First-principles data

With HISS, we obtain for a substitutional nitrogen impurity (N_O) in amorphous In-Ga-Zn-O of composition In:Ga:Zn = 5:1:3 (O site with Zn–O = 2.06 Å and In–O = 2.09, 2.12, 2.46 Å before defect formation) (remark: a learned potential made the glass; not checked against measurements, and a related check on crystals missed; a single hole may be bound too weakly; one site in one model) a donor ionization energy (0/+1) of 1.16 eV, a (−1/0) CTL below the CBM of 0.61 eV, a (0/+1) CTL above the VBM of 1.78 eV and an acceptor ionization energy (−1/0) of 2.34 eV.
With ωB97M-V//ωB97X-D3(BJ), we obtain for gaseous SnH3Et (name: ethyltrihydridotin) (remark: not checked against measurements) an ionization energy without geometry relaxation of 9.96 eV and an adiabatic ionization potential (cation consists of loosely bound fragments) of 8.54 eV.
Calculations on dissociation of adsorbed HCN into adsorbed CH and an adsorbed N atom on Si-terminated IrSi(011) (axes b < a < c) with RPBE//rev-vdW-DF2 (remark: a much lower path may exist) yield an Ea from the adsorbed reactant of 2.45 eV and an apparent activation energy relative to the gas-phase reactant of 1.77 eV.
With LAK on r²SCAN geometries, we obtain for a Ga atom (neighbours O at 1.86, 1.93 and 1.94 Å; nearest metal Zn at 2.84 Å; 1.7 Å from the defect) with the most spin in its sphere at an O vacancy (charge +1; the missing O was bonded to 1 Ga and 3 Zn; nearest metals Ga at 1.7 Å, Zn at 2.1 Å, Zn at 2.4 Å, Zn at 2.7 Å and Zn at 3.3 Å) in amorphous In-Ga-Zn oxide (In:Ga:Zn = 1:3:6) (remark: a learned potential made the glass; this form is never the stable one in HSE06) a Ns↑ − Ns↓ in the atom's PAW sphere of 0.145 electrons, a p contribution to the atom's net spin in its projector augmented-wave (PAW) sphere of 0.088 electrons and a d spin density integrated over the atom's PAW sphere of 0.003 electrons.
Calculations on the reaction RuHF2(g) + e⁻ → RuHF⁺(g) + F(g) + 2e⁻ with ωB97M-V//ωB97X-D3(BJ) (remark: not checked against measurements) yield a thermodynamic energy threshold E_thr at 0 K of 13.69 eV.
With DLPNO-CCSD(T)/CBS//B3LYP-D4 plus ωB97M-V/SMD solvation, we obtain for the aqueous Si(OSiH3)(OH)F-OSiH3 + HF + H3O⁺ reaction (Si–O cleavage, SiO2 cluster model) (microsolvated by 3 additional H2O, c(preassociated etchant) = 1 mol/L, associative path) (remark: this method missed its lab check) a free energy of the product complex with respect to the isolated reactants at 25 °C of 22.7 kJ mol⁻¹.
Calculations on Ge on P's site in zinc-blende GaP [F-43m] (charge -1, no free-carrier scattering, 1e20 defects/cm³) with PBEsol (partly with r²SCAN force constants) + T-matrix and Boltzmann transport (remark: the same calculation in r2SCAN missed its lab check on dopants that give free carriers; the defect's scattering is probably a little low) yield a lattice thermal conductivity reduction at 300 K of 45 % and a defect-induced thermal resistivity at 300 K of 8.4 m K/kW.
Calculations on an O atom (bonded to 3 Ga; 3.96 Å from the defect) at interstitial H (charge -1; as H on metal; nearest metals In at 1.8 Å, In at 2.6 Å, In at 3.2 Å, In at 3.4 Å and Ga at 3.4 Å) in amorphous In-Ga-Zn oxide (In:Ga:Zn = 1:2:1) with r2SCAN (remark: not checked against measurements; a learned potential made the glass; usually not the lowest form at this charge; without the cell's charged background, about 0.2 eV higher per unit of positive charge; with the core hole its sign may differ) yield an initial-state chemical shift of the O 1s binding energy from its mean in the defect-free film of 0.12 eV and a ΔEB(O 1s, initial state) with respect to the same site in the defect-free cell of -0.24 eV.
With r²SCAN+rVV10, we obtain for the reaction Si-OH + HF → Si-F + H2O of one molecule with one Si-OH bond in amorphous SiO2 with one OH group to six Si (modelled as Si36O75H6) (at one 1.62 Å bond picked for a low transition state, with the attacked Si bonded to 4 O, and the leaving O to 1 H and 1 Si at an angle of 122° to the bond) (remark: this method missed its lab check on reaction energies; the glass is a bond-switching model; counted from a lower form of the glass) a net reaction energy (zero at infinitely separated molecule and glass, byproduct evolved as free gas, exothermic negative) of -0.26 eV.
Calculations on the reaction Hf(NMe2)4 → Hf(NMe2)3* + NMe2* (Hf(NMe2)4 = tetrakis(dimethylamido)hafnium) at a full inhibitor layer of butanoic acid (bound by nPrCOOH → C4H7O2* + ½ H2; 6.3 per nm²), less one molecule per cell, on clean Ru(0001) (1.57 nm² supercell, gas pressure 10 Pa) with transition-state theory on optB88-vdW//r²SCAN+rVV10 (remark: not checked against measurements; from a constrained structure, not a true saddle; with estimated vibrations) yield a log k (base 10, k in s⁻¹) for the surface reaction from the adsorbed state at 250 °C of -36.2.
With r2SCAN, we obtain for a pair made of O-site N and a H interstitial defect in beta-Ga2O3 (Cs-symmetric center with net charge 0 at a 3-coordinated oxygen position) a H···O distance from the defect H atom to the nearest acceptor it points toward of 1.686 Å, a N-H bond distance at the defect site of 1.028 Å and a total spin moment m_spin of 0 μ_B.
Calculations on the gas-phase dissociation GaMeBr → GaBr + CH3 with CCSD(T)//ωB97X-D3(BJ) (remark: not checked against measurements) yield a 0 K bond dissociation energy of 0.84 eV.
With r2SCAN, we obtain for a-In-Ga-Zn-O (In:Ga:Zn = 4:1:1) containing an H_i defect (mean over O sites coordinated by 2 In and 1 Zn) (remark: a learned potential made the glass; not checked against measurements) a relative site energy versus the average O site (q = +1) of -0.45 eV.
With r²SCAN + harmonic transition-state theory, we obtain for a-Al2O3/a-In3GaZn2O8 interface with a nearby oxygen vacancy (2.2 Å into the amorphous Al2O3 from interface 1, total charge +1, reaction: H in the O vacancy → the vacancy + H on a nearby anion) (remark: one path at one site in one model; an end point may not be fully relaxed; more than one step, with one saddle converged; the products have a lower arrangement; only H's modes are counted; no tunnelling; not checked against measurements) a kr,H/kr,D at 125 °C of 4.6 and a kr,H/kr,D at 400 °C of 2.5.
Calculations on the reaction BuPO3H2 → O2P(OH)Bu* + H* (by O-H scission; BuPO3H2 = butylphosphonic acid) on w-CoO(0001) with a bridging OH density of 5.7 × 10¹⁴ cm⁻² (Co native oxide model) (1.40 nm² supercell) with optB88-vdW//r²SCAN+rVV10 (remark: not checked against measurements; this method nearly closes the oxide's gap) yield a ΔE, separated reactants → adsorbed products, annealed surface of -2.76 eV.
Calculations on 2H-MoSe2 (P63/mmc) substitutionally doped with arsenic to 3.2×10²⁰ cm⁻³ (1% of the selenium sites) (layered crystal in bulk form, neutral dopant superlattice, r2SCAN+rVV10 cell parameters of the undoped host, SOC excluded) with LAK on r²SCAN+rVV10 geometries (remark: not checked against measurements) yield a distance of EF below the VB edge (undoped host, equal number of holes, jellium countercharge) of 0.182 eV.
With HSE06, we obtain for an O atom (bonded to 1 Ge at 1.73 Å and 1 Hf at 2.14 Å with an angle of 135°; 1.2 Å into the amorphous HfO2 from the interface) in a stack of HfO2/Ge(001) (remark: one small model of the interface) an IAO-derived net atomic charge q(O) in the ground state of -0.82 e.
With ωB97M-V//ωB97X-D3(BJ), we obtain for gaseous Te(SiH3)2 (name: bis(silyl)tellurium) a change in cation energy upon geometry optimization from the neutral structure of -0.29 eV.
Calculations on surface-bound CNH2 on aluminum-terminated Al3Ti(110) with r²SCAN+rVV10//rev-vdW-DF2 (remark: the same calculation in rev-vdW-DF2 missed its lab check) yield a formation energy w.r.t. CH4(g) + NH3(g) + H2(g) of 1.87 eV.
With ωB97X-D3(BJ), we obtain for the transition state of the gas-phase oxidative addition WCp2 + SiH2Cl2 → WH(SiHCl2)Cp2 (on the singlet surface) (remark: spin-contaminated) an absolute value of the imaginary frequency of 210 1/cm, a net Hirshfeld charge on the first reactant moiety of 0.10 e and a magnitude of the net spin population on the first reactant's atoms of 0.09.
Calculations on Si-site As in beta-Si3N4 (charge -1, atom: As with 3 N at 1.86 to 1.90 Å, part of the defect) with HSE06 ΔSCF on r²SCAN geometries (remark: such values missed their lab check) yield an As 3d core-level binding energy shift relative to substitutional As on the Si site in charge state +1 of -2.69 eV.
Calculations on a Si atom (bonded to 3 O and C, and to O of the surface) of intact adsorbed Si(nPr)(OMe)3 on dried amorphous SiO2 substrate with exposed, strained silicon sites and 1.4 × 10¹⁴ free OH groups per cm² (adsorption density 0.69 nm⁻²) with r²SCAN+rVV10 (remark: one small patch, and a learned potential made the glass; the surface is metastable, as it has a lower form) yield a distance from Si to its nearest bonded O neighbour of 1.63 Å, a distance from Si to its farthest bonded O neighbor of 1.92 Å, a bond length d(Si-C) of 1.85 Å, a Si–O bond length to the surface of 1.70 Å and a height relative to the topmost heavy atom of the surface before adsorption of 1.0 Å.
Calculations on O-deficient, B-doped monoclinic ZrO2 (P21/c), 12.5% of cation sites holding B and 3.12% of O sites empty for charge neutrality (fully relaxed, single Zr28B4O62 SQS) with r²SCAN+rVV10 yield a β of 98.6 ° and a volume per cation of 34.85 Å³.
Calculations on the reactant complex of the gas-phase reaction CH3C(O)OH + Si(OH)3(Si(OH)3) → SiH(OH)3 + Si(OH)3(OC(O)(CH3)) (singlet; second reactant: a molecular model of an oxygen vacancy, which is an Si-Si bond; surface modeled: silica) with r²SCAN-D4//ωB97X-D3(BJ) (remark: not checked against measurements) yield an enthalpy relative to the separated reactants at 298 K of -58.1 kJ mol⁻¹.
Calculations on As-site F in cubic GaAs (charge +1, spin 1/2, about Cs symmetry, nucleus: As with 4 Ga at 2.45 to 2.48 Å, 2.48 Å from the atom with the most spin) with r²SCAN on HSE06 geometries (remark: this charge is never the stable one; the isotropic part lacks core polarization; in a test radical the isotropic part was over 25% off the all-electron value) yield an isotropic hyperfine coupling to arsenic-75 of 66.5 MHz and a ⁷⁵As dipolar hyperfine coupling A_dip (A∥ = A_iso + 2A_dip) of 11.2 MHz.
Calculations on an O atom (bonded to 3 Hf at 2.02 to 2.40 Å; 3.8 Å from the defect's centre; 4.3 Å into the amorphous HfO2 from the interface) at a regular Hf atom (as a self-trapping site) (charge -1; spin moment 1 μB; 2.0 Å into the amorphous HfO2 from the interface) in a stack of bilayer of a-HfO2 on top of a-SiO2 with PBEsol ΔSCF on HSE06 geometries (remark: atoms' shifts narrowly missed their lab check; one small model of the interface; the mean of any spin-split line; includes a wider rearrangement of the stack) yield an O 1s CLS vs. mean BE inside defect-free a-HfO2 of -0.69 eV.
Calculations on the gas-phase dissociative electron attachment e⁻ + Mo(O)MeCl → MoOCl⁻ + CH3 with CCSD(T)//ωB97X-D3(BJ) (remark: not checked against measurements; some of this molecule's thresholds have a large triples correction; a ground state's spin is unsure) yield a thermodynamic energy threshold E_thr at 0 K of 1.25 eV.
With r²SCAN+rVV10//rev-vdW-DF2, we obtain for the reaction Ir(acac)(CO)2* → Ir(CH3C(O)CC(CH3)O)(CO)2* + H* on Ir(111) precovered with 6.2 CH3 per nm² (1.61 nm² cell, acac: acetylacetonate) (remark: the same calculation in rev-vdW-DF2 missed its lab check on clean surfaces' barriers; the barrier may be too high, as the path starts above the reactants' lowest state) an Ea from the adsorbed reactant of 1.76 eV, an apparent activation energy relative to the gas-phase reactant of -0.60 eV and a change in apparent activation energy relative to the clean surface, both measured from the gas phase of 1.98 eV.
Calculations on the reaction SiClBr2⁺(g) → SiBr2⁺(g) + Cl(g) with ωB97M-V//ωB97X-D3(BJ) (remark: not checked against measurements) yield a ΔE_diss(0 K) of 4.43 eV.
Calculations on the gas-phase reaction SiCl(CH3)3 + Si(NH2)4 → Si(CH3)3(NH2) + SiCl(NH2)3 (second reactant: a molecular model of an amino group; surface modeled: silicon nitride) with ωB97M-V//ωB97X-D3(BJ) (remark: not checked against measurements) yield an enthalpy change at 298 K from the separated reactants to the singlet activated complex of step 2 of 2 of 68.4 kJ mol⁻¹.
With PBE0-D3(BJ)//ωB97X-D3(BJ), we obtain for the gas-phase ion-pair formation e⁻ + WCp(CO)2(NO) → WCp(CO)(NO)⁻ + CO⁺ + e⁻ (remark: not checked against measurements) a thermodynamic energy threshold E_thr at 0 K of 15.19 eV.
With ωB97M-V without VV10//ωB97X-D3(BJ), we obtain for gaseous ZnMe(NMe2) (name: (dimethylamido)(methyl)zinc) (remark: not checked against measurements) an average static electronic dipole polarizability of 11.2 Å³.